First-principles data

Crystal; Symmetry; Case; Theory; Remark; Isotropic hyperfine interaction with the ²⁹Si nucleus [MHz]; Anisotropic ²⁹Si hyperfine constant b (A∥ = a + 2b) [MHz]
4H-SiC; -; Mn atom occupying a Si lattice site (MnSi), 4H polytype, charge -1, spin 2, on the quasi-cubic site of Si, about Cs symmetry, nucleus: Si with 4 C at 1.83 to 1.90 Å, 3.09 Å from the atom with the most spin, mean of 2 alike, the higher in isotropic coupling's size of 2 such; PBEsol on HSE06 geometries; the isotropic part lacks core polarization; -10.4; -0.64
diamond cubic Si; -; N-vacancy complex (VSi–NSi), charge 0, spin 1/2, about Cs symmetry, nucleus: Si with 4 Si at 2.35 to 2.36 Å, 5.88 Å from the atom with the most spin; DD-PBE0 on HSE06 geometries; the isotropic part lacks core polarization; -12.4; -1.72
β-Si3N4; P6_3/m, No. 176; As atom occupying a N lattice site (AsN), charge +1, spin 1/2, on the N site with 3 Si at a mean 1.73 Å, about C3h symmetry, nucleus: Si with 4 N at 1.73 to 1.77 Å, 3.38 Å from the atom with the most spin, mean of 6 alike; r2SCAN on HSE06 geometries; "this charge is never the stable one; the isotropic part lacks core polarization"; 2.63; -0.50